DFT results

* WS2, knocked-on tungsten atom, 2H polytype (6 S neighbours), 150-atom box at 0 K on the r2SCAN+rVV10 lattice, knock-on velocity parallel to [-1 0.5 0.5 0.29], 24° from head-on at a bonded neighbour, clearing the S atom 2.2 Å ahead by 1.0 Å, single 20.6 eV knock-on run: r2SCAN molecular dynamics number of surviving S vacancies 0.00, number of surviving W vacancies 1, number of displaced atoms remaining (interstitial, off-site or antisite) 1, number of same-species replacements 0.00, final PKA displacement 3.0 Å